* CoCr$_4$O$_8$Zn (100) (F-43m, cubic), a half-occupied layer of Co termination above Cr$_2$O$_2$, from the bulk band edges: HSE06 ionization potential 5.88 eV
* CuGaSSe (110) (I2$_1$2$_1$2$_1$, orthorhombic), CuGaS$_2$ termination above CuGaSe$_2$, from the bulk band edges: HSE06 ionization potential 5.85 eV
* F$_2$O$_6$S$_2$Sn (100) (P2$_1$/c, monoclinic), O (out of SnO) termination above Sn (out of SnO) and O, from the bulk band edges: r2SCAN+rVV10 ionization potential 6.96 eV
* Ir$_2$S$_3$ (001) (Pbcn, orthorhombic), a half-occupied layer of S termination above S and Ir, from the bulk band edges: HSE06 ionization potential 6.44 eV
* MgO$_6$SiTe (10-10) (P-31c, trigonal), SiO$_2$ (out of SiTeO$_2$) termination above 2 O, Te (out of SiTeO$_2$) and 2 O, from the bulk band edges: r2SCAN ionization potential 6.56 eV
* rutile-like C$_4$CoN$_6$ (100), N (out of 3 N) termination above a half-occupied layer of C, 2 N (out of 3 N) and Co, from the bulk band edges: HSE06 ionization potential 7.74 eV
* MgMn$_2$O$_4$ (110) (Cm, monoclinic), a half-occupied layer of Mn termination above Mg, from the bulk band edges: HSE06 ionization potential 4.41 eV
* wurtzite BN (11-20), BN termination above BN, from the bulk band edges: HSE06 ionization potential 7.28 eV
* NiMnIn2O6 (P21/c), (010) surface, ending in O over O and InO, from the bulk band edges: HSE06 ionization potential 7.04 eV
* Cd$_2$CuGaSe$_4$ (110) (I-42m, tetragonal), CuGaSe$_2$ termination above Cd$_2$Se$_2$, from the bulk band edges: HSE06 ionization potential 5.91 eV
* S$_3$Sb$_4$Se$_3$ (001) (P2$_1$/m, monoclinic), Se termination above Sb and Se, from the bulk band edges: r2SCAN+rVV10 ionization potential 5.38 eV
* AsBePSi (010) (Cc, monoclinic), BeP termination above SiAs, from the bulk band edges: HSE06 ionization potential 5.79 eV
* MgS$_4$Yb$_2$ thiospinel (111), a half-occupied layer of Yb termination above Mg, from the bulk band edges: r2SCAN ionization potential 5.02 eV
* ZnMoO4 (P2/c), (111) surface, ending in O over O, from the bulk band edges: r2SCAN ionization potential 7.85 eV
* AsGaSe$_5$Sr$_2$ (010) (Cmc2$_1$, orthorhombic), AsSe termination above Se, from the bulk band edges: HSE06 ionization potential 5.97 eV
* As$_4$BeSn$_2$Zn (001) (I-4, tetragonal), a half-occupied layer of As termination above ZnSn, from the bulk band edges: HSE06 ionization potential 5.24 eV
* Cd$_2$SeTe$_3$Zn$_2$ (11-1) (C2, monoclinic), ZnTe termination above CdTe, from the bulk band edges: HSE06 ionization potential 5.79 eV
* wurtzite CdTe (10-10), CdTe termination above CdTe, from the bulk band edges: HSE06 ionization potential 5.77 eV [experiment: CdTe (F-43m): ionisation energy = 5.78 eV]
* BaMg2Ti2O7 (Imm2), (100) surface, ending in BaMg2Ti2O7 over BaMg2Ti2O7, from the bulk band edges: HSE06 ionization potential 5.74 eV
* IrO$_6$PtSr$_2$ (100) (C2/m, monoclinic), Sr termination above O, from the bulk band edges: HSE06 (remark: The ionisation energy lies outside the usual range, so it may be wrong) ionization potential 1.62 eV
* Cu$_2$GeS$_2$Se$_2$Zn (100) (Fmm2, orthorhombic), a half-occupied layer of Cu$_2$S$_2$ termination above ZnGeSe$_2$, from the bulk band edges: r2SCAN ionization potential 5.38 eV
* delta-GeMn$_2$O$_4$ (111), 2 O termination above MnO, from the bulk band edges: r2SCAN+U ionization potential 4.60 eV
* Ca4O(PO4)2 (P21), (100) surface, ending in Ca over CaO, 2 O and O, from the bulk band edges: r2SCAN ionization potential 5.05 eV
* BaCrP2O7 (P-1), (010) surface, ending in 2 O over Cr, from the bulk band edges: HSE06 ionization potential 5.68 eV
* YSnF7 (P21/c), (001) surface, ending in F over F, F (out of SnF), Sn (out of SnF) and 2 F, from the bulk band edges: r2SCAN ionization potential 11.28 eV
* Ba$_2$Cu$_5$S$_6$Y (010) (C2/m, monoclinic), Ba2Cu5S6Y termination above Ba2Cu5S6Y, from the bulk band edges: r2SCAN ionization potential 4.00 eV
* double perovskite Ca$_3$O$_6$Te (10-1), O termination above O, O and Ca, from the bulk band edges: HSE06 ionization potential 7.43 eV
* Se$_5$SnSr$_4$ (100) (I4, tetragonal), a half-occupied layer of SnSe termination above SrSe, from the bulk band edges: r2SCAN+rVV10 ionization potential 4.42 eV
* As$_2$Se$_3$ (100) (Pnma, orthorhombic), Se termination above AsSe, from the bulk band edges: r2SCAN+rVV10 ionization potential 5.31 eV
* alpha-PbO2-type O$_2$Sn (110) (Pbcn, orthorhombic), O termination above Sn, from the bulk band edges: HSE06 ionization potential 8.83 eV [experiment: O2Sn (P42/mnm): ionisation energy = 7.9 eV]
* BaIn$_2$La$_2$O$_7$ (100) (P4$_2$/mnm, tetragonal), a half-occupied layer of O termination above 2 O, from the bulk band edges: HSE06 ionization potential 6.63 eV
* tetragonal As$_2$O$_5$ (101), As termination above O and O, from the bulk band edges: HSE06 ionization potential 9.32 eV